DFT results

the strontium calcium tin oxide SrCaSn₂O₆ in P4/mmm was studied in LDA+U (remark: doubtful), where its direction-averaged hole mass m_h (harmonic mean) equals 0.969 m₀.
Within Stillinger-Weber (force field), CdZnSe2 in P3m1 (at 4 GPa) (remark: without LO-TO splitting) is found to have a maximum zone-center phonon frequency (no LO-TO splitting) of 337 1/cm.
Ge2 Si2 Ta1 Ti1 in F222 was studied in DFT (r2SCAN), where its density of states within about 0.2 eV of the Fermi energy equals 0.274 states/eV per atom.
Ge1 O6 Si2 in C222 (biaxially strained by +1.6% in the (010) plane, cell otherwise fixed) was studied in HSE06@PBE, where its calculated direct band gap equals 6.207 eV.
Within DFT (PBEsol), MgO in R-3m (+1.5% biaxial strain in the (0001) plane) is found to have a strain along the (0001) plane normal of -0.401 %.
Within PET-OMat-S (machine-learned potential), Co4 Ge1 Si3 in R3 is found to have an average volume per atom of 11.3 Å^3/atom.
Within revPBE, half-Heusler YNiBi in F-43m (-3% biaxial strain in the (001) plane) is found to have a lowest zone-center optical phonon frequency (negative if imaginary) of 142.3 1/cm.
Within MACE-MPA-0+D3(BJ) (machine-learned potential), beta-Si₃N₄ (biaxially strained by +2.4% in the (0001) plane, cell otherwise fixed) is found to have a lowest zone-center optical phonon frequency (negative if imaginary) of 189.5 1/cm.
Within DFT (r2SCAN), the lanthanum lutetium scandium oxide LaLuSc₂O₆ in P4/mmm is found to have an average volume per atom of 13.0 Å^3/atom.
rock-salt TiN (+3% isotropic strain within the (001) plane) was studied in PET-MAD-S 1.6 (machine-learned potential), where its strain energy per atom equals 29.24 meV atom⁻¹ and its mean in-plane stress σ_∥ (positive = tensile) equals 15.21 GPa.
Within DFT (PBE), CaEuAl₈ intermetallic in Cmmm is found to have a magnetic moment per atom of 0.69 Bohr magnetons per atom.
Within HSE06@PBE, the hafnium zirconium oxide HfZr₃O₈ in C222 (-1.5% isotropic strain within the (100) plane) is found to have a calculated direct band gap of 6.003 eV.